First-principles data

With SevenNet-0 (machine-learned potential), we obtain for cobalt at a substitutional site in Cu (Fm-3m) (1 of 27 replaced) a substitution energy of 0.73 eV.

With PBEsol, we obtain for a selenium atom occupying an oxygen lattice site in HfSiO (P4/nmm) (1 of 8 replaced) a substitution energy of 3.88 eV.

With r²SCAN, we obtain for Hf substituting for Ti (site 3 of 3) in Ti3VAl2C2 (P3m1) (1 in 12) a substitution energy of 0.37 eV.

With SevenNet-0 (machine-learned potential), we obtain for a bismuth atom occupying a molybdenum lattice site in Re3MoS4Te4 (R3m) (1 of 4 replaced) a substitution energy of 2.67 eV.

Calculations on a chromium atom occupying an iron lattice site in Ni2Fe (I4/mmm) (1 of 9 replaced) with MACE-MPA-0 (machine-learned potential) yield a substitution energy of 0.29 eV.

With PBE, we obtain for a bromine atom occupying a selenium lattice site (site 2 of 2) in KSbSe2 (P2/c) (1 of 16 replaced) (remark: doubtful) a substitution energy of -0.30 eV.

Calculations on a gallium atom occupying a lithium lattice site in AlLi (I4_1/amd) (biaxial ε∥ = -0.75% on (001), doping level 1/16) with r²SCAN (remark: doubtful: it includes the strain energy of another functional's geometry) yield a substitution energy of 0.87 eV.

Calculations on an indium atom occupying a silicon lattice site in zincblende Si0.5Ge0.5 (1 of 27 replaced) with MACE-MPA-0 (machine-learned potential) yield a substitution energy of 0.80 eV.

With PW91, we obtain for P substituting for Te (next to 3 W) in WMoS2Te2 (P3m1) (1 in 8) (remark: doubtful: it includes the strain energy of another functional's geometry) a substitution energy of 0.02 eV.

With PBE, we obtain for an antimony atom occupying a mercury lattice site in cinnabar-type HgTe (1 of 12 replaced) a substitution energy of 0.68 eV.

With r²SCAN+rVV10, we obtain for a bismuth atom occupying a selenium lattice site (site 6 of 6) in ordered Sn0.125Ge0.875Se (Cm) (1 of 16 replaced) a substitution energy of 1.90 eV.

Calculations on Al substituting for Sn in 2H-SnS2 (P-3m1) (under -1.6% of biaxial strain in the (0001) plane, 1 in 18) with MACE-MPA-0+D3(BJ) (machine-learned potential) yield a substitution energy of -1.15 eV.

With revPBE+D3(BJ), we obtain for a carbon atom occupying a nitrogen lattice site in willemite-II Si3N4 (I-43d) (1 of 16 replaced) (remark: doubtful: it includes the strain energy of another functional's geometry) a substitution energy of 3.06 eV.

Calculations on an aluminum atom occupying a titanium lattice site in SnTiSe4 (P-3m1) (biaxial ε∥ = +1% on (0001), doping level 1/4) with PBE+D3(BJ) yield a substitution energy of 1.53 eV.

Calculations on a tin atom occupying an aluminum lattice site (next to 3 As and 1 P) in ordered AlP0.5As0.5 (R3m) (1 of 14 replaced) with PET-MAD-S 1.6 (machine-learned potential) yield a substitution energy of 1.35 eV.

Calculations on an aluminum atom occupying a cadmium lattice site in CdCs2Se2O6 (R-3m) (1 of 4 replaced) with PET-OMat-S (machine-learned potential) yield a substitution energy of -2.50 eV.

With r²SCAN, we obtain for a tellurium atom occupying a phosphorus lattice site (next to 1 Al and 3 Ga) in AlGa2P3 (Cm) (1 of 15 replaced) (remark: doubtful) a substitution energy of 1.71 eV.

With LDA, we obtain for S substituting for N (site 3 of 4) in ScInN2 (P2/m) (1 in 12) (remark: doubtful: it includes the strain energy of another functional's geometry) a substitution energy of 1.84 eV.

Calculations on As substituting for Se (site 7 of 7) in Nb2W2SSe7 (Pm) (1 in 14) with PBE+D3(BJ) yield a substitution energy of 1.61 eV.

Calculations on a magnesium atom occupying an indium lattice site in InN (F-43m) (1 of 16 replaced) with LAK (remark: doubtful: it includes the strain energy of another functional's geometry) yield a substitution energy of 0.11 eV.

With PET-OMAD-S (machine-learned potential), we obtain for a tin atom occupying a gallium lattice site (site 2 of 2) in Ga2Ba (P4/nmm) (1 of 16 replaced) a substitution energy of -0.26 eV.

With PBEsol+D3(BJ), we obtain for a sulfur atom occupying a phosphorus lattice site in zincblende GaP (F-43m) (1 of 16 replaced) (remark: doubtful: it includes the strain energy of another functional's geometry) a substitution energy of 0.43 eV.

Calculations on a manganese atom occupying a titanium lattice site (next to 3 S and 3 Se) in Ti3SeS2 (P-6m2) (1 of 12 replaced) with PBE yield a substitution energy of 2.12 eV.

With PBEsol, we obtain for a boron atom occupying a silicon lattice site (next to 1 Ge and 3 Si) in ordered Ge0.4Si0.6 (Cm) (1 of 18 replaced) a substitution energy of 0.62 eV.

Calculations on a tungsten atom occupying a tantalum lattice site in ordered Ta0.5Nb0.5Ru (P4/mmm) (1 of 8 replaced) with MACE-MPA-0 (machine-learned potential) yield a substitution energy of 0.83 eV.

Calculations on a boron atom occupying a carbon lattice site (site 1 of 3) in 6H-SiC (1 of 24 replaced) with SevenNet-l3i5 (machine-learned potential) yield a substitution energy of 1.71 eV.

Calculations on Sb substituting for Si (next to 4 Si) in SnSi3 (P-6m2) (1 in 24) with PBE (remark: doubtful) yield a substitution energy of 0.50 eV.

Calculations on an indium atom occupying a tin lattice site (site 1 of 2) in ordered Sn0.75Ge0.25O2 (Immm) (1 of 6 replaced) with LDA (remark: doubtful: it includes the strain energy of another functional's geometry) yield a substitution energy of 2.54 eV.

With LDA, we obtain for an indium atom occupying a cadmium lattice site in Zn5CdSTe5 (P3m1) (1 of 4 replaced) (remark: doubtful: it includes the strain energy of another functional's geometry) a substitution energy of 0.72 eV.

Calculations on a gallium atom occupying a titanium lattice site in ordered Hf0.5Ti0.5O2 (I-4m2) (biaxial ε∥ = -1.6% on (001), doping level 1/5) with PET-OMat-S (machine-learned potential) yield a substitution energy of 5.23 eV.

Calculations on chlorine at a substitutional site in Se (P3_121) (biaxial ε∥ = -2.25% on (0001), doping level 1/27) with PBE (remark: doubtful: it includes the strain energy of another functional's geometry) yield a substitution energy of 0.43 eV.

With LDA, we obtain for an arsenic atom occupying a sulfur lattice site in molybdenite (MoS2) (P6_3/mmc) (biaxial ε∥ = +1.5% on (0001), doping level 1/16) (remark: doubtful: it includes the strain energy of another functional's geometry) a substitution energy of 1.92 eV.